Crystal, Symmetry, Functional, Result
CaIn2Ga4, Cmcm, r²SCAN, (ρλ)_max (worst transport axis) 60.5 ×10⁻¹⁶ Ω m²
ScRhGa2, Cmcm, r²SCAN, (ρλ)_max (worst transport axis) 12.8 ×10⁻¹⁶ Ω m²
Mg3FePd12, #123, r²SCAN, (ρλ)_max (worst transport axis) 13.2 ×10⁻¹⁶ Ω m²; current spin polarization 30 %
Sr2PtAgSn2, #26, r²SCAN, (ρλ)_max (worst transport axis) 35.3 ×10⁻¹⁶ Ω m²